First-principles data

Compound  Case  Method  Remark  Mean bond length of OH bound to 2 cations (at the surface) [Å]  Mean Bader charge of OH bound to 2 cations (at the surface) [e]  Mean bond length of OH bound to 3 cations (at the surface) [Å]  Mean Bader charge of OH bound to 3 cations (at the surface) [e]
a free-standing (-201) film of 6 cation layers cut from θ (C2/m) Al2O3  indexed on a 11.8 × 2.9 × 5.6 Å cell, 2×1 cell, with 2 HF taken up on each face per 41 Å² cell  r2SCAN+rVV10  not checked against measurements  1.92  -0.84  1.97  -0.85